## CdLa2As4 (Pm, no. 6)
r²SCAN results
energy of formation: -1.1 eV/atom

## GaPd4Ni2Si5 (Pmc21, no. 26)
r²SCAN results
energy of formation: -0.5 eV/atom

## ReTeSe (F-43m, no. 216)
r2SCAN+rVV10 results
energy of formation: -0.3 eV/atom

## Tl2MoO6 (Aea2)
r²SCAN results
energy of formation: -1.3 eV/atom

## Ga2Zn6Ni5 (I-43m, no. 217)
r²SCAN results
energy of formation: -0.2 eV/atom

## Pa2Pt2Y2Ce7O24 (Immm, no. 71)
r2SCAN+U results
energy of formation: -3.5 eV/atom

## VTl3O4 (Imm2, no. 44)
r²SCAN results
energy of formation: -1.7 eV/atom

## Mg23RuMo8O48 (R3)
HSE06 results
energy of formation: -2.4 eV/atom

## La3NTe (Pnma, no. 62)
r2SCAN+rVV10 results
energy of formation: -1.3 eV/atom

## CdAl2SiAs4 (I-42m)
r2SCAN+rVV10 results
energy of formation: -0.4 eV/atom

## Au2Ir4Sc5K (P4/mmm, no. 123)
PBEsol results
energy of formation: -0.8 eV/atom

## Rh2AcGe (Cmcm, no. 63)
r²SCAN results
energy of formation: -0.7 eV/atom